Computed values

α-BeI₂ (Ibam, no. 72) | r2SCAN+rVV10 | magnetic moment 0.00 μ_B/atom
clinopyroxene ZnCaGe₂O₆ (C2/c, no. 15) | Boltzmann equation in r2SCAN | directionally averaged lattice thermal conductivity κ_L at 300 K from the r2SCAN phonon BTE 4.17 W m⁻¹ K⁻¹
Pd4Al5Si3 (P-43m) | GGA-PBEsol | magnetic moment 0.00 μ_B/atom
Cs3BaF5 (R3m) | r²SCAN | volume per atom 25.4 Å³ per atom